Calculated properties

formula & symmetry & functional & result \\
\hline
HgAs2 & C2/m & r2SCAN+rVV10 & ρλ along the worst axis 107 ×10⁻¹⁶ Ω m² \\
Sc2RuAu & P4/mmm & r²SCAN & ρλ along the worst axis 14.9 ×10⁻¹⁶ Ω m² \\
Ca3Al4Si2 & P-62m & r²SCAN & ρλ along the worst axis 24.4 ×10⁻¹⁶ Ω m² \\
ScMgZrRu & P4mm & r²SCAN & ρλ along the worst axis 40.8 ×10⁻¹⁶ Ω m² \\
Cu5Zn4Ga & P4/mmm & r²SCAN & ρλ along the worst axis 10.1 ×10⁻¹⁶ Ω m² \\
MoFe5Pt6 & Immm & r²SCAN & ρλ along the worst axis 15.7 ×10⁻¹⁶ Ω m²; spin polarisation of the current 2 % \\
Ni5GeTe2 & I4/mmm & r2SCAN+rVV10 & ρλ along the worst axis 146 ×10⁻¹⁶ Ω m² \\
Sc4Pt2Ag & R-3m & r²SCAN & ρλ along the worst axis 16.8 ×10⁻¹⁶ Ω m² \\